free-standing α-Al₂O₃(101̄0) slab (corundum, R3̄c) with 8 cation layers, indexed on a 4.8 × 4.8 × 13.0 Å cell, 2×1 cell, bare, doped with 1 Y for Al per 123 Å² cell, dopants in the middle layers; r²SCAN+rVV10 (remark: not checked against measurements); average effective coordination number of Y 5.7; average Y–ligand distance in the first coordination shell 2.190 Å; average net Bader charge per Y atom 2.19 e; mean Δ(bond vector) far from dopants 0.03 Å